{"formula": "α-cristobalite SiO2(101) with 4.9 single silanols per nm²", "case": "band of the Si-O stretch of OH bonded to Si (mixed with the motion of the slab's own bonds; bend of OH bonded to Si; the higher in wavenumber of 2 such; 2 modes per cell) at the reacting site after the step O-HfBr3* + H2O → O-HfBr2(OH)* + HBr (earlier: HfBr4 binds at O-H and loses Br as HBr), 1.6 nm² cell", "xc": "r2SCAN+rVV10", "remark": "such values missed their lab check in r2SCAN+rVV10; the product may have lower forms", "intensity-weighted ⟨ν̃_harm⟩ [cm-1]": 951, "harmonic vibrational frequency upon H-to-D isotopic substitution [cm-1]": 926}